Computed values

r²SCAN+SOC run on CaTcO4Br in C2/m finished: VB spin splitting = 0.00 meV, VB spin-splitting coefficient α = 0.00 eV Å, conduction-band spin splitting = 0.00 meV, conduction-band spin-splitting coefficient α = 0.00 eV Å
r²SCAN+SOC run on tetragonal Br10 Cs4 Sr3 in I4/mmm finished: VB spin splitting = 0.00 meV, VB spin-splitting coefficient α = 0.00 eV Å, conduction-band spin splitting = 0.00 meV, conduction-band spin-splitting coefficient α = 0.00 eV Å